Simulation summary

Pd substituting for Al in V2AlC MAX phase [P63/mmc] (1 in 8) was studied in r2SCAN+rVV10 (remark: doubtful: it includes the strain energy of another functional's geometry), where its substitution energy equals 0.4 eV.
Mn at the Co position (Mn_{Co}) (next to 8 Al) in Co4Al3Ge [Pmmm, orthorhombic] (sublattice concentration 1/16) was studied in HSE06, where its DOS within ~0.4 eV of EF equals 0.268 states/eV per atom, its spin polarization around the Fermi energy equals -0.23 %, its net spin magnetic moment per cell equals 14.36 Bohr magnetons and its highest spin moment of any atom equals 3.465 Bohr magnetons.
A 2D sheet of W2S2SeTe [Cm, monoclinic] (1 layer thick) was studied in r2SCAN (remark: doubtful), where its conduction band minimum below the vacuum level equals 4.0 eV.
Within vdW-DF-cx, Ga at the Zn position (Ga_{Zn}) in YPdZn [P31m, trigonal] (sublattice concentration 1/9) (remark: doubtful: it includes the strain energy of another functional's geometry) is found to have a substitution energy of -0.5 eV.
Within PBEsol, the (100) surface of Cu8Al3 [C2/m] (8.0 Å film) is found to have a WF of 4.5 eV.
Within N12, a neutral Li interstitial (Li_{i}) in AuInTe2 [Pbcn, orthorhombic] (32-atom simulation cell, with respect to the elemental phases) (remark: doubtful: it includes the strain energy of another functional's geometry) is found to have a formation enthalpy of -0.4 eV.
Neutral Rh on the Ir site (Rh_{Ir}) in Ti4IrRh [P4/mmm, tetragonal] (24-atom simulation cell, with respect to the elemental phases) was studied in rSCAN (remark: doubtful: it includes the strain energy of another functional's geometry), where its formation enthalpy equals 0.3 eV.
Fe substituting for Mo (site 3 of 4) in Mo2SSe3 [Pmm2] (1 in 8) was studied in r2SCAN+rVV10, where its net spin magnetic moment per cell equals 2 Bohr magnetons and its highest spin moment of any atom equals 2.551 Bohr magnetons.